We ran r²SCAN on trigonal In3Sb2As in P3m1 (remark: doubtful: the k-mesh, or the interpolation on it, may be too coarse) and found that its shear modulus (Hill average) is 19.79 GPa, its Young's modulus (Hill average) is 52.07 GPa, its elastic constant C11 is 74.15 GPa, its elastic constant C12 is 39.89 GPa, its Poisson's ratio (Hill average) is 0.316 and its Vickers hardness (empirical estimate) is 2.989 GPa. We ran MACE-MPA-0 (machine-learned potential) on orthorhombic Sn2GeSi5 in Cmm2 and found that its shear modulus (Hill average) is 30.25 GPa, its Young's modulus (Hill average) is 79.23 GPa, its Poisson's ratio (Hill average) is 0.310, its Vickers hardness (empirical estimate) is 4.567 GPa, its longitudinal speed of sound in a polycrystal is 5.326 km/s and its transverse speed of sound in a polycrystal is 2.797 km/s.